Computed values

| Compound | Space group | Case | Theory | Remark | Result |
|---|---|---|---|---|---|
| Na2MgGeO4 | No. 12 | +1.5% biaxial strain in the (001) plane | DFT-PBEsol | - | V/N 11 Å3/atom |
| ZrSi5C3Ge3 | No. 6 | at 4 GPa | DFT-PBE | - | near-Fermi-level density of states (DOS, window half-width ≈ 0.4 eV) 0.292 states/eV per atom |
| TiMoN2 | No. 164 | - | DFT-PBEsol | doubtful | near-Fermi-level density of states (DOS, window half-width ≈ 0.2 eV) 0.266 states/eV per atom; mean Fermi velocity ⟨v_F⟩ 3.501 10⁵ m/s |
| PrBC | No. 107 | - | PET-OMat-S (machine-learned potential) | - | C11 141.9 GPa; C12 43.42 GPa; C13 9.51 GPa; C33 286.1 GPa; C44 -17.19 GPa |
| ordered Cd0.4Zn0.6Se | No. 160 | on the lattice of Cd2Zn3S5 | rSCAN | - | calculated E_g^dir 1.682 eV |
| ordered CoGe0.5Si0.5 | No. 4 | +1.5% uniaxial strain along [100] | DFT-PBE | - | longest Co bond length in the first coordination shell 2.858 Å; strain averaged over the two transverse directions -0.455 % |
| ordered In0.5Ga0.5S | - | 2D form, +3% uniaxial strain in its plane, at right angles to a shortest lattice vector | PBE0@PBE | doubtful | ionization potential 7.0 eV |
| ordered SnS0.75Se1.25 | No. 156 | on the lattice of Mo4S3Se5 | DFT-r2SCAN | - | near-Fermi-level density of states (DOS, window half-width ≈ 0.4 eV) 0.557 states/eV per atom |
| BAl2Sb3 | No. 156 | - | MACE-MPA-0 (machine-learned potential) | - | V/N 26 Å3/atom |
| ordered Ga0.5Al1.5O3 | No. 148 | -1% biaxial strain in the (0001) plane | DFT-PBEsol | - | energy difference ΔE with respect to the unstrained lattice 3.273 meV atom⁻¹; average in-plane stress (tensile positive) -5.265 GPa |
| K2NiF4-type Rb2MgF4 | - | - | PBE+D3(BJ) | - | E_form -3.2 eV per atom |
| PbAl2SnO6 | No. 121 | - | DFT-r2SCAN | - | calculated band gap 0.8 eV |